DFT results

crystal	symmetry	method	volume [Å^3/atom]
W4Cu2Ga7Al2Ge	No. 111	r2SCAN meta-GGA	14.5